Calculated properties

CoNiGeSi (space group Pmm2), (110) surface, 4.4 Å film by PBEsol → γ_surf 1.3 J/m2
CdNi₃O₇ (space group R-3, #148) by PBEsol (remark: doubtful) → effective mass of electrons 1.52 m_e
Pt₄B(0001) (space group R-3m, #166), 21.0 Å slab by PBEsol → theoretical Eg 0.0 eV
Ag2Zn5Al (space group I4/mmm), neutral Ag-on-Al antisite, 32-atom cell, from the pure elements by r²SCAN+SOC → ΔEf -0.4 eV
IrMoZrHf(110) (space group F-43m, #216), 6.9 Å slab by HSE06 → theoretical Eg 0.0 eV
WSTe (space group R3m, #160), free-standing 2D crystal, 2 layers thick by r²SCAN+rVV10+SOC → hole eff. mass (directional harmonic avg.) 0.502 m_e
AsP (space group P3m1, #156), free-standing 2D crystal, 4 layers thick by r²SCAN+D3(BJ) (remark: doubtful: the smearing may have much effect on the result) → electron affinity (EA) 5.4 eV
CoPtSi (space group P4/nmm) by SOGGA11 → volume 13 Å3/atom
CuNi₃Co₂(0001) (space group P-3m1, #164), 18.2 Å slab by r2SCAN → net magnetization 1.0 μ_B/atom
Al₄FeLa(001) (space group Pmma, #51), 6.9 Å slab by r²SCAN+SOC → γ_surf 1.0 J/m2
Rb₂PoBr₆ (space group Fm-3m, #225), Sb at the Po position (Sb_Po), 1 out of 4 by PBEsol → net magnetic moment of the simulation cell (spin only) 0.995 μB, maximum atom-resolved spin moment 0.169 μB
YK₃Cl₆ (space group R-3, #148) by PBEsol → bulk modulus 16 GPa
TaNbW2 (space group Pmmm), neutral Ta vacancy, 32-atom cell by PBEsol → density of states within about 0.4 eV of the Fermi energy 0.715 states/eV per atom
α-gallium sesquioxide (space group R-3c, #167), Hf at the Ga position (Hf_Ga), Hf doping level: 3.57% by PBEsol (remark: doubtful: the cell isn't fully relaxed) → theoretical largest energy gap near the Fermi level 2.618 eV, theoretical E_LUMO − E_HOMO 0.000 eV; vs measured: undoped Ga2O3 (α, corundum, R-3c): band gap 5.1 eV
Al₃VZr₂ (space group R-3m, #166), neutral vacant Zr site (Va_Zr), 24 atoms per supercell by HSE06 → density of states within about 0.4 eV of the Fermi energy 0.436 states/eV per atom, spin polarization near the Fermi level 4.74 %, net magnetic moment of the simulation cell (spin only) 6.02 μB, maximum atom-resolved spin moment 1.907 μB
IrSrBN (space group P4/nmm, #129) by MACE-MPA-0 (machine-learned potential) → formation energy -0.8 eV per atom
Au₂SbTe(11-20) (space group R-3m, #166), 6.1 Å slab by r2SCAN → γ_surf 0.5 J/m2
ScSe₅ (space group Cmcm, #63), free-standing 2D crystal, 1L by HSE06+D3(BJ) (remark: doubtful: it includes the strain energy of another functional's geometry) → formation energy -0.6 eV per atom
Ti₃Nb₂C₅ (space group C2/m, #12) by PET-OMAD-S (machine-learned potential) → formation energy -0.8 eV per atom
NbZrCN (space group Pmm2, #25) by r2SCAN → lattice parameter a 3.211 angstrom, b 4.543 angstrom, length of lattice vector c 6.430 angstrom
AuYSi (space group P31m, #157), neutral vacant Y site (Va_Y), 27 atoms per supercell by HSE12s → density of states within about 0.4 eV of the Fermi energy 0.283 states/eV per atom
Al₃Pt₂ (space group P-3m1, #164), Zn at the Pt position (Zn_Pt), Zn doping level: 5.56% by HSE12s → density of states within about 0.4 eV of the Fermi energy 0.150 states/eV per atom
BiInRb₂Br₄Cl₂ (space group P1, #1) by PBEsol → effective mass of electrons 0.28 m_e
Hf5W (space group Cmmm) by r²SCAN-L → volume 21 Å3/atom
Sn₂PbTe₃(010) (space group Immm, #71), 15.9 Å slab by SCAN → theoretical lowest direct bandgap 0.494 eV
Ba4In3GaBi4 (space group P3m1) by PET-MAD-S 1.6 (machine-learned potential) → bulk modulus 33 GPa
Hf2Au8Zn (space group C2/m), neutral Zn interstitial, 33-atom cell, from the pure elements by LDA (remark: doubtful: it includes the strain energy of another functional's geometry) → ΔEf -0.4 eV
Li2In2STe3 (space group C2), Sb substituting for Te (site 1 of 2), 1 in 12 by HSE06 (remark: doubtful: it includes the strain energy of another functional's geometry) → energy of substitution 1.6 eV
ordered Hf₀.₇₅Zr₀.₂₅TiAs (space group Amm2, #38) by HSE06 → density of states within about 0.4 eV of the Fermi energy 0.412 states/eV per atom, mixing enthalpy with respect to I4/mmm ZrTiAs and I4/mmm HfTiAs 0.170 meV per atom
Ti2FePt (space group P4/mmm), (110) surface, 8.1 Å film by PBEsol → density of states within about 0.2 eV of the Fermi energy 0.911 states/eV per atom
Al₅Ni(110) (space group P4/mmm, #123), 7.9 Å slab by HISS (remark: doubtful) → density of states within about 0.2 eV of the Fermi energy 0.349 states/eV per atom
Ge₂Si₇C(11-20) (space group R3m, #160), 7.5 Å slab by PBEsol → γ_surf 1.1 J/m2